Computed values

- InAl2 [I4/mmm]: rMS-RPBEl (remark: doubtful: it includes the strain energy of another functional's geometry) heat of formation 0.11 eV/atom
- pyrite-type MgF2: HSE06+BSE Eb (lowest direct exciton) 1.474 eV, first bright exciton energy EX 7.879 eV, index of refraction n at a wavelength of 589 nm accounting for electron-hole attraction 1.458 [expt.: MgF2 (P42/mnm): refractive index = 1.378 (at 1000 nm, Kodak Irtran 1)]